Simulation summary

According to PET-OMAD-S (machine-learned potential), orthorhombic Ca<sub>3</sub>PdAs<sub>4</sub> [Immm, #71] has a lowest Γ-point phonon frequency excluding acoustic modes (imaginary reported as negative) of 21.95 1/cm.

According to PBEsol, trigonal GaAl<sub>3</sub>As<sub>2</sub>Sb<sub>2</sub> [P3m1, #156] has a lowest Γ-point phonon frequency excluding acoustic modes (imaginary reported as negative) of 41.44 1/cm.